Calculated properties

tetragonal LaAuGa3 (No. 107) by r2SCAN meta-GGA → interband part of Im ε(ω) at a photon energy of 3 eV 17, interband part of Im ε(ω) at a photon energy of 5 eV 6.9
Na3Mg2P5O16 (P2/c) by r2SCAN meta-GGA → energy separation between the two highest valence bands 0.00 eV
monoclinic Mo2Ni3Pt4 (No. 12) by r2SCAN meta-GGA → interband part of Im ε(ω) at a photon energy of 3 eV 24, interband part of Im ε(ω) at a photon energy of 5 eV 7.8
Mn2Fe2NiIrGa2 (P-4m2) by r2SCAN meta-GGA → magnitude of the Ni quadrupole coupling constant 7.23 MHz, highest Ni NQR frequency 3.77 MHz, principal EFG component Vzz at the Ga site -2.64 ×10²¹ V/m², Ga quadrupolar asymmetry parameter ηQ 0.90, magnitude of the Ga quadrupole coupling constant 10.9 MHz, highest Ga NQR frequency 6.15 MHz
rhombohedral La2AuAl6Si4 (No. 166) by r2SCAN meta-GGA → formation energy -0.47 eV/atom
La2RhPt3Zn4 (P-4m2) by r2SCAN meta-GGA → ħω_p 3.97 eV, root mean square (RMS) electron velocity on the Fermi surface 4.82 ×10⁵ m/s, ρ0λ product 16.2 ×10⁻¹⁶ Ω m², lowest plasma frequency ωp 3.38 eV, maximum plasma frequency 4.23 eV, ρλ along the most favorable axis 14.4 ×10⁻¹⁶ Ω m²
orthorhombic KH2Br (No. 59) by r²SCAN+rVV10 → in-plane me* 0.53 m₀, electron effective mass for density of states calculations 0.63 m₀, effective density of states in the conduction band at 300 K 1.3e+19 cm^-3, CB1–CB2 separation 0.00 eV, hole mass 2.9 m₀, hole mass mh along the layers 2.1 m₀
triclinic Ge2VF8 (No. 2) by r²SCAN+U+rVV10 → per-atom electron population of the occupied F(2p) states 5.5, mean energy of the filled fluorine 2p states measured from the valence band edge -4.16 eV
monoclinic La2RhAuZn (No. 11) by r2SCAN meta-GGA → average QTAIM charge of La 1.38 e, average QTAIM charge of Rh -1.31 e, average QTAIM charge of Au -1.42 e, average QTAIM charge of Zn -0.03 e
Y5CTe4 (I4) by r²SCAN+rVV10 → dNN(Y–C) 2.47 angstrom, dNN(Y–Te) 3.04 angstrom
monoclinic Zr4GeSb7 (No. 6) by r2SCAN meta-GGA → calculated band gap Eg 0.00 eV
LaCuIn5 (P4/mmm) by r2SCAN meta-GGA → L* (CIELAB colour) 88, CIE a* 0.00, b* coordinate in CIELAB colour space 6, C* value in CIELAB color space 6
monoclinic GdY15O24 (No. 5) by HSE06 hybrid DFT → calculated band gap Eg 5.59 eV
hexagonal Eu(SH)Br (No. 186) by r²SCAN+rVV10 → in-plane (ab) hole effective mass 28 m₀
rhombohedral CsGaAl2Cl8 (No. 148) by r²SCAN+rVV10 → in-plane (ab) hole effective mass 5.2 m₀, mh* (∥ c) 44 m₀
tetragonal YPd2Al2 (No. 129) by r2SCAN meta-GGA → avg. Bader vol. (Y) 16.1 Å3, avg. Bader vol. (Pd) 28.7 Å3, avg. Bader vol. (Al) 9.2 Å3
tetragonal Ba4Hf3S10 (No. 139) by r²SCAN+rVV10 → energy separation between the two highest valence bands 0.00 eV
monoclinic C11H11N3O2 (No. 9) by r²SCAN+rVV10 → per-atom electron population of the occupied C(2p) states 2.7, mean energy of the filled carbon 2p states measured from the valence band edge -4.94 eV, per-atom electron population of the occupied H(1s) states 0.7, mean energy of the filled hydrogen 1s states measured from the valence band edge -5.85 eV, per-atom electron population of the occupied O(2p) states 4.6, mean energy of the filled oxygen 2p states measured from the valence band edge -3.74 eV
triclinic AuPSe4 (No. 2) by r²SCAN+rVV10 → elastic modulus c44 15.5 GPa, elastic modulus c55 14.3 GPa, elastic modulus c66 13.9 GPa, elastic modulus c14 10.2 GPa, elastic modulus c15 -9.1 GPa, elastic modulus c16 -9.0 GPa
ZnWO4 (C2/c) by r²SCAN+rVV10 → avg. Bader vol. (Zn) 9.8 Å3, avg. Bader vol. (W) 9.1 Å3, avg. Bader vol. (O) 12.9 Å3
orthorhombic Ti2Ta2Zn (No. 69) by r2SCAN meta-GGA → largest sphere-integrated spin magnetisation 0.63 μ_B
CsLa2CuTeS3 (Cmcm) by r²SCAN+rVV10 → mean energy of the filled copper 3d states measured from the valence band edge -1.42 eV, per-atom electron population of the occupied Te(5s) states 1.7, mean energy of the filled tellurium 5s states measured from the valence band edge -10.03 eV, per-atom electron population of the occupied Te(5p) states 4.7, mean energy of the filled tellurium 5p states measured from the valence band edge -1.53 eV, per-atom electron population of the occupied S(3p) states 4.8
Ca3IrCu2 (Pnma) by r2SCAN meta-GGA → formation energy -0.21 eV/atom
cubic GdPd3 (No. 221) by r2SCAN meta-GGA → bare Drude plasma energy 4.53 eV, energy of the lowest plasmon mode 1.01 eV, extent of the optically clear region above the plasmon energy 0.15 eV, solar-weighted absorptance of an optically thick sample 52 %, luminous transmittance T_lum for a 10 nm thin film 24 %, average interband contribution to Im(ε) in the 800–2500 nm range 3.5
NpRh3H (Pm-3m) by r2SCAN meta-GGA → R at λ = 450 nm 42 %, R at λ = 550 nm 43 %, R at λ = 633 nm 49 %, R at λ = 650 nm 50 %
orthorhombic Mg11Pd4Au9 (No. 65) by r2SCAN meta-GGA → principal EFG component Vzz at the Pd site -3.86 ×10²¹ V/m², Pd quadrupolar asymmetry parameter ηQ 0.40, magnitude of the Pd quadrupole coupling constant 61.5 MHz, highest Pd NQR frequency 17.9 MHz
hexagonal KNaBeH4 (No. 173) by r2SCAN meta-GGA → principal EFG component Vzz at the K site -1.69 ×10²¹ V/m², K quadrupolar asymmetry parameter ηQ 0.00, magnitude of the K quadrupole coupling constant 2.47 MHz, highest K NQR frequency 1.23 MHz, principal EFG component Vzz at the Na site 0.99 ×10²¹ V/m², Na quadrupolar asymmetry parameter ηQ 0.00
tetragonal Hg4MnSe5 (No. 82) by r²SCAN+rVV10 → magnitude of ms(Mn) with SOC 4.23 μ_B
monoclinic Ag2NiCr2S6 (No. 12) by r2SCAN meta-GGA → hole effective mass along the b axis 0.85 m₀, effective mass of holes at 8° to the bc-plane normal 2.0 m₀, effective mass of holes at 8° to the c-axis 3.3 m₀
orthorhombic La4Ni3Ga (No. 25) by r2SCAN meta-GGA → avg. Bader vol. (La) 25.3 Å3, avg. Bader vol. (Ni) 22.5 Å3, avg. Bader vol. (Ga) 25.1 Å3
orthorhombic Tb11Ni4In9 (No. 65) by r2SCAN meta-GGA (remark: 4f levels left out) → calculated band gap Eg 0.00 eV
tetragonal CsRbPbBr4 (No. 107) by r²SCAN shifted to the HSE06 gap + spin-orbit coupling → calculated excess of the optical onset over the energy gap 0.00 eV, E_onset (direct absorption, α = 10/μm) 3.21 eV, α_direct at λ = 589 nm 4.5 per μm, limiting efficiency of a 0.5-micrometre-thick solar cell based on the direct absorption spectrum 24.7 %